{"compound": "BaAg2GaSn", "space_group": "P4/nmm", "method": "vdW-DF3-opt2", "near-Fermi-level density of states (DOS, window half-width ≈ 0.2 eV) [states/eV per atom]": 0.537}
{"compound": "orthorhombic zirconium zinc nitride Zr₃ZnN(110) surface", "space_group": "Cmcm", "system": "12.7 Å slab", "method": "DFT-PBEsol", "near-Fermi-level density of states (DOS, window half-width ≈ 0.2 eV) [states/eV per atom]": 0.906}
{"compound": "YFe2Ge2", "space_group": "I4/mmm", "system": "(100) surface, 7.9 Å film", "method": "DFT-PBEsol", "near-Fermi-level density of states (DOS, window half-width ≈ 0.2 eV) [states/eV per atom]": 0.734, "spin polarisation of the electronic states near the Fermi level [%]": -18.52, "maximum spin magnetic moment on a single atom [μB]": 1.905}
{"compound": "Pd2Au5Ag2", "space_group": "C2/m", "system": "(100) surface, 8.5 Å film", "method": "DFT-HSE06", "near-Fermi-level density of states (DOS, window half-width ≈ 0.2 eV) [states/eV per atom]": 0.199}
{"compound": "tetragonal uranium copper arsenide UCuAs₂(100) surface", "space_group": "P4/nmm", "system": "7.8 Å slab", "method": "DFT-PBEsol", "near-Fermi-level density of states (DOS, window half-width ≈ 0.2 eV) [states/eV per atom]": 1.680, "spin polarisation of the electronic states near the Fermi level [%]": 87.38, "maximum spin magnetic moment on a single atom [μB]": 1.859}
{"compound": "FePt2Ni8", "system": "(100) film, about 12 Å thick (on the ordered crystal's own axes), with Co for the outermost Pt", "method": "AM05", "near-Fermi-level density of states (DOS, window half-width ≈ 0.2 eV) [states/eV per atom]": 1.236, "spin polarisation of the electronic states near the Fermi level [%]": -66.29, "maximum spin magnetic moment on a single atom [μB]": 2.674}
{"compound": "SrCu3Ge2", "space_group": "C2/m", "system": "(100) surface, 14.2 Å film", "method": "BEEF-vdW", "near-Fermi-level density of states (DOS, window half-width ≈ 0.2 eV) [states/eV per atom]": 0.327}
{"compound": "rhombohedral AgCuZn₂ intermetallic", "space_group": "R3̄m", "method": "DFT-PBEsol", "near-Fermi-level density of states (DOS, window half-width ≈ 0.2 eV) [states/eV per atom]": 0.269, "mean carrier speed at the Fermi energy [10⁵ m/s]": 11.18}
{"compound": "rhombohedral vanadium silver sulfide V₃AgS₆(112̄0) surface", "space_group": "R3̄", "system": "10.9 Å slab", "method": "vdW-DF-cx", "remark": "doubtful: the cells may differ in a second way, such as a distortion that only some of them made, so their differences needn't come from the stated change", "near-Fermi-level density of states (DOS, window half-width ≈ 0.2 eV) [states/eV per atom]": 0.434}
{"compound": "tetragonal YTaAl intermetallic", "space_group": "P4/nmm", "system": "(100) face, 6.1 Å slab", "method": "DFT-HSE06", "near-Fermi-level density of states (DOS, window half-width ≈ 0.2 eV) [states/eV per atom]": 1.024}
{"compound": "monoclinic zirconium vanadium tin selenide ZrV₂SnSe₈", "space_group": "C2", "system": "isolated sheet, 2-layer slab", "method": "DFT (LDA)", "near-Fermi-level density of states (DOS, window half-width ≈ 0.2 eV) [states/eV per atom]": 0.502, "spin polarisation of the electronic states near the Fermi level [%]": 37.79, "maximum spin magnetic moment on a single atom [μB]": 0.851}
{"compound": "hexagonal zirconium tantalum aluminum carbide ZrTaAlC(101̄0) surface", "space_group": "P6₃mc", "system": "5.5 Å slab", "method": "DFT-PBEsol", "near-Fermi-level density of states (DOS, window half-width ≈ 0.2 eV) [states/eV per atom]": 0.683}